Crystal; Space group; Case; Method; Remark; Result; experiment
CaH2 (calcium hydride); P4/nmm; at 16 GPa; PBE+D3(BJ); -; H − H(P42/mnm) -371.9 meV/atom; -
WCoGe; P-62m; -; DFT-LDA; doubtful: it includes the strain energy of another functional's geometry; E_f -0.03 eV atom⁻¹; -
Y3Sc2Al2N7; R3m; -; BLYP; doubtful: the gap is so narrow that the bands may be inverted; me* 0.30 m_e; -
In4Se3S; P3m1; -; PBE+D3(BJ); -; "C13 13.83 GPa; C33 37.25 GPa; C44 11.27 GPa"; -
ZrTa2WC4; Cmmm; (010) plane strained biaxially by +1%; WC; -; "N(E) within ~0.2 eV of EF 0.305 states/eV per atom; energy relative to the unstrained structure 5.547 meV/atom; average in-plane stress (tensile positive) 7.825 GPa"; -
Cd5HgS3Te3; P3m1; -; DFT (r2SCAN); -; "lattice constant a 4.402 Å; c lattice constant 21.66 Å; mass density 5.674 g/cm³; mean NN distance 2.626 Å; d_min(S–first shell) 2.541 Å; maximum first-shell S–neighbour separation r_max 2.646 Å"; -
ZrCl4 (zirconium tetrachloride); P2/c; -; PBE+D3(BJ); -; "lowest optical phonon frequency at Γ (imaginary shown as negative) 42.57 cm^-1; relative permittivity εr (electronic contribution, averaged over directions) 3.372; zero-frequency electronic refractive index (directional average) 1.836"; -
L11 CoPt; -; -4.5% [0001] uniaxial strain; DFT (PBE); -; "N(E) within ~0.2 eV of EF 1.086 states/eV per atom; average band velocity magnitude at EF 3.734 10⁵ m/s; spin polarization around the Fermi energy -65.96 %; largest local magnetic moment (spin contribution) 1.845 μB"; unstrained CoPt (CuAuI type, P4/mmm): ordered moment = 1.6 μB (for Co, ordered)
ZrSiN2O; Cc; -; SevenNet-l3i5 (machine-learned potential); -; B0 139 GPa; -
K3CrF7; P4/mbm; FM; hybrid DFT (HSE06); -; calculated band gap 2.25 eV; -
CuInAsCl; I212121; (100) plane strained biaxially by -1%; PET-OMat-S (machine-learned potential); -; "energy relative to the unstrained structure 0.680 meV/atom; average in-plane stress (tensile positive) -0.421 GPa"; -
Sn4Ge3Si3; Imm2; -; DFT (PBE); -; volume 27.5 Å^3/atom; -